Calculated properties

Crystal & Case & Method & Result \\
\hline
first transition state in the aqueous cleavage of the Si-H bond of Si(GeH3)2(OH)-H (a cluster model of SiGe) by water & 3 further explicit waters, in pure water, associative path; at this point: Si-O forms and 2 H transfers & ωB97M-V/SMD//B3LYP-D4 & Wiberg bond index of the Si–H bond to the leaving group 0.85; partial charge on the central Si from IAO population analysis 1.00 e; IAO partial charge of the leaving hydrogen atom -0.20 e; WBI of the forming Si–O bond 0.49 \\
intermediate in the aqueous cleavage of the Si-H bond of Si(OSiH3)(SiH3)2-H (a cluster model of silicon's native oxide) by HF & 3 further explicit waters, etchant at 1 mol/L, associative path; at this point: adduct & ωB97M-V/SMD//B3LYP-D4 & Wiberg bond index of the Si–H bond to the leaving group 0.89; partial charge on the central Si from IAO population analysis 0.76 e; IAO partial charge of the leaving hydrogen atom -0.17 e; Wiberg bond order (WBO) of the new silicon–fluorine bond 0.41 \\
first transition state in the aqueous cleavage of the Si-H bond of Si(AsH2)(SiH3)(OH)-H (a cluster model of silicon with arsenic) by HF2⁻ & 3 further explicit waters, etchant at 1 mol/L, associative path; at this point: Si-F forms & ωB97M-V/SMD//B3LYP-D4 & Wiberg bond index of the Si–H bond to the leaving group 0.88; partial charge on the central Si from IAO population analysis 0.88 e; IAO partial charge of the leaving hydrogen atom -0.18 e; WBI of the forming Si–F bond 0.21 \\
first transition state in the aqueous cleavage of the Si-H bond of Si(GeH3)(SiH3)2-H (a cluster model of SiGe) by F⁻ & 3 further explicit waters, etchant at 1 mol/L, associative path; at this point: Si-F forms & ωB97M-V/SMD//B3LYP-D4 & Wiberg bond index of the Si–H bond to the leaving group 0.93; partial charge on the central Si from IAO population analysis 0.26 e; IAO partial charge of the leaving hydrogen atom -0.12 e; WBI of the forming Si–F bond 0.16 \\
second transition state in the aqueous oxidation of the Si-H bond of Si-H at a corner of a ten-atom cage cut from silicon and capped with H, as on a (111) face (a cluster model of silicon) by H2O2 & 3 further explicit waters, etchant at 1 mol/L, multistep oxidation; at this point: H-O forms, Si-H breaks and O-O breaks & ωB97M-V/SMD//B3LYP-D4 & Wiberg bond index of the Si–H bond to the leaving group 0.70; partial charge on the central Si from IAO population analysis 0.36 e; IAO partial charge of the leaving hydrogen atom -0.10 e \\
second transition state in the aqueous oxidation of the Si-H bond of SiH(GeH3)2-H (a cluster model of SiGe) by H2O2 & 3 further explicit waters, etchant at 1 mol/L, multistep oxidation; at this point: H-O forms, Si-H breaks and O-O breaks & ωB97M-V/SMD//B3LYP-D4 & Wiberg bond index of the Si–H bond to the leaving group 0.70; partial charge on the central Si from IAO population analysis 0.58 e; IAO partial charge of the leaving hydrogen atom -0.12 e \\
intermediate in the aqueous cleavage of the Si-H bond of SiH(SiH3)2-H (a cluster model of silicon) by HF2⁻ & 6 further explicit waters, etchant at 1 mol/L, associative path; at this point: adduct & ωB97M-V/SMD//B3LYP-D4 & Wiberg bond index of the Si–H bond to the leaving group 0.88; partial charge on the central Si from IAO population analysis 0.53 e; IAO partial charge of the leaving hydrogen atom -0.19 e; Wiberg bond order (WBO) of the new silicon–fluorine bond 0.29 \\
second transition state in the aqueous cleavage of the Si-H bond of Si(GeH3)F2-H (a cluster model of SiGe) by water & 3 further explicit waters, in pure water, associative path; at this point: Si-H breaks and H transfer & ωB97M-V/SMD//B3LYP-D4 & Wiberg bond index of the Si–H bond to the leaving group 0.38; partial charge on the central Si from IAO population analysis 1.52 e; IAO partial charge of the leaving hydrogen atom -0.29 e \\
second intermediate in the aqueous cleavage of the Si-H bond of Si(OSiH3)3-H (a cluster model of silicon's native oxide) by H2F3⁻ & 3 further explicit waters, etchant at 1 mol/L, associative path; at this point: adduct & ωB97M-V/SMD//B3LYP-D4 & Wiberg bond index of the Si–H bond to the leaving group 0.76; partial charge on the central Si from IAO population analysis 1.64 e; IAO partial charge of the leaving hydrogen atom -0.30 e \\
first transition state in the aqueous cleavage of the Si-H bond of SiH(SiH3)2-H (a cluster model of silicon) by HF2⁻ with NH4⁺ & 3 further explicit waters, etchant at 1 mol/L, its parts already together, associative path; at this point: Si-F forms and 2 H transfers & ωB97M-V/SMD//B3LYP-D4 & Wiberg bond index of the Si–H bond to the leaving group 0.92; partial charge on the central Si from IAO population analysis 0.40 e; IAO partial charge of the leaving hydrogen atom -0.15 e; WBI of the forming Si–F bond 0.18 \\
the first transition state in the aqueous cleavage of the Si-H bond of Si(OSiH3)(SiH3)(OH)-H (a cluster model of silicon with oxygen) by OH⁻ & 3 further explicit waters, etchant at 1 mol/L, associative path; at this point: Si-O forms and 2 H transfers & ωB97M-V/SMD//B3LYP-D4 & Wiberg bond index of the Si–H bond to the leaving group 0.86; partial charge on the central Si from IAO population analysis 1.24 e; IAO partial charge of the leaving hydrogen atom -0.20 e; WBI of the forming Si–O bond 0.06 \\
first transition state in the aqueous cleavage of the Si-H bond of SiH2(GeH3)-H (a cluster model of SiGe) by HF2⁻ & 3 further explicit waters, etchant at 1 mol/L, associative path; at this point: Si-F forms & ωB97M-V/SMD//B3LYP-D4 & Wiberg bond index of the Si–H bond to the leaving group 0.93; partial charge on the central Si from IAO population analysis 0.59 e; IAO partial charge of the leaving hydrogen atom -0.16 e; WBI of the forming Si–F bond 0.18 \\
the second transition state in the aqueous cleavage of the Si-H bond of SiH(GeH3)2-H (a cluster model of SiGe) by HF2⁻ & 3 further explicit waters, etchant at 1 mol/L, associative path; at this point: Si-H breaks and H transfer & ωB97M-V/SMD//B3LYP-D4 & Wiberg bond index of the Si–H bond to the leaving group 0.36; partial charge on the central Si from IAO population analysis 0.65 e; IAO partial charge of the leaving hydrogen atom -0.28 e \\
first transition state in the aqueous cleavage of the Si-H bond of Si(GeH3)3-H (a cluster model of SiGe) by water & 3 further explicit waters, in pure water, associative path; at this point: Si-O forms and 2 H transfers & ωB97M-V/SMD//B3LYP-D4 & Wiberg bond index of the Si–H bond to the leaving group 0.89; partial charge on the central Si from IAO population analysis 0.50 e; IAO partial charge of the leaving hydrogen atom -0.15 e; WBI of the forming Si–O bond 0.40 \\
the second transition state in the aqueous cleavage of the Si-H bond of Si(OH)-H on an edge of a ten-atom cage cut from silicon and capped with H, as on a (100) face (a cluster model of silicon) by F⁻ & 3 further explicit waters, etchant at 1 mol/L, associative path; at this point: Si-H breaks and 2 H transfers & ωB97M-V/SMD//B3LYP-D4 & Wiberg bond index of the Si–H bond to the leaving group 0.23; partial charge on the central Si from IAO population analysis 1.08 e; IAO partial charge of the leaving hydrogen atom -0.30 e \\
second intermediate in the aqueous cleavage of the Si-H bond of Si(SiH3)F2-H (a cluster model of silicon) by HF2⁻ & 3 further explicit waters, etchant at 1 mol/L, associative path; at this point: adduct & ωB97M-V/SMD//B3LYP-D4 & Wiberg bond index of the Si–H bond to the leaving group 0.78; partial charge on the central Si from IAO population analysis 1.43 e; IAO partial charge of the leaving hydrogen atom -0.30 e \\